## (100) Co$_{2}$ZrY$_{2}$ surface (Immm, No. 71), 7.5 Å thick layer
optPBE-vdW results
calculated band gap: 0.00 eV

## Sn$_{4}$Pt$_{2}$Mn (R$\bar{3}$m, No. 166)
PBEsol results
net moment: 0.49 μB/atom